DFT results

| compound | space group | case | theory | result |
|---|---|---|---|---|
| Si2SnGe | P-4m2 | As substituting for Ge, 1 in 8 | DFT-PBEsol | theoretical E_gap (HOMO-LUMO) 0.000 eV |
| Ag3In2BiO6(010) surface | C2/m | 15.3 Å film | vdW-DF-cx | conduction band minimum below the vacuum level 3.5 eV |